Si7 Sn1 (space group P-43m), (001) biaxial strain, ε = +0.5% | DFT (PBE) | density 2.945 g/cm³ | mean distance to the nearest neighbour 2.417 Å | shortest distance from Sn to its first shell of neighbours 2.551 Å | longest distance from Sn to its first shell of neighbours 2.551 Å | strain normal to the (001) plane -0.385 %
S5 Ta1 V1 (space group I4mm), P = 2 GPa | DFT (PBEsol) | lattice constant a 6.236 Å | lattice constant c 10.73 Å | density 3.120 g/cm³ | mean distance to the nearest neighbour 2.186 Å | shortest distance from V to its first shell of neighbours 2.128 Å | longest distance from V to its first shell of neighbours 2.206 Å
omeiite (OsAs2) | DFT (PBE) (remark: without LO-TO splitting) | highest zone-center phonon 312 cm-1
Ge5 Si5 Sn2 (space group P1) | r2SCAN meta-GGA (remark: doubtful: the gap is so narrow that the bands may be inverted) | electron effective mass 0.28 m_e
Al1 Ga1 O3 (space group Cm), ε_[001] = +3%, uniaxial | DFT (PBEsol) | electron effective mass 0.31 m_e
Cd1 P1 Te3 (space group C2/m), ε_[100] = -0.75%, uniaxial | PBE+D3(BJ) | lattice constant a 6.929 Å | lattice constant b 12.13 Å | lattice constant c 7.430 Å | density 5.862 g/cm³ | mean distance to the nearest neighbour 2.528 Å | shortest distance from Cd to its first shell of neighbours 2.997 Å
O1 Sn2 Zr1 (space group Cmmm) | LAK | density of states within about 0.2 eV of the Fermi level 0.338 states/eV per atom
Hf3Zr2N5 (space group C2/m), +1.5% biaxial strain in the (001) plane | DFT (PBE) | density of states within about 0.2 eV of the Fermi level 0.339 states/eV per atom | energy relative to the unstrained cell 8.104 meV/atom | mean in-plane stress, positive in tension 7.358 GPa
MoSeTe (space group P-6m2) | optB88-vdW | volume 23.9 Å³/atom
L12-ordered PtFe3 | DFT (PBE) | density 11.56 g/cm³ | mean distance to the nearest neighbour 2.641 Å | lattice constant a 3.735 Å | mean distance from the Pt site to its 8 nearest neighbours 2.641 Å [measured: a = 3.73 Å (L1_2, ordered, below 850 C)]
Cs2 O8 Rb1 Ta1 (space group I-42m) | DFT-LDA | lattice constant a 7.205 Å | lattice constant c 7.696 Å | density 5.488 g/cm³ | mean distance to the nearest neighbour 1.848 Å | shortest distance from Cs to its first shell of neighbours 2.857 Å | longest distance from Cs to its first shell of neighbours 3.343 Å
Mo1 Se4 Ta1 (space group P-3m1), (0001) biaxial strain, ε = +0.75% | PBE+D3(BJ) | lattice constant a 3.379 Å | lattice constant c 25.27 Å | density 7.879 g/cm³ | mean distance to the nearest neighbour 2.567 Å | shortest distance from Se to its first shell of neighbours 2.548 Å | longest distance from Se to its first shell of neighbours 2.587 Å
Al1 N1 Ti3 (space group Pm-3m), ε_[110] = +1.5%, uniaxial | MACE-MPA-0+D3(BJ) (machine-learned potential) | volume 13.7 Å³/atom
As3 Ga2 In3 P2 (space group R3m), P = 3 GPa | r2SCAN meta-GGA | lattice constant a 4.074 Å | lattice constant c 50.25 Å | density 5.316 g/cm³ | mean distance to the nearest neighbour 2.454 Å | shortest distance from As to its first shell of neighbours 2.473 Å | longest distance from As to its first shell of neighbours 2.601 Å
GeCO4 (space group F-43m) | r2SCAN meta-GGA (remark: doubtful: two programs disagree under PBEsol) | computed band gap 4.17 eV
osbornite (TiN), ε_[001] = -0.5%, uniaxial | GFN1-xTB (tight binding) | lowest optical phonon at the zone centre (negative if imaginary) 278.7 cm⁻¹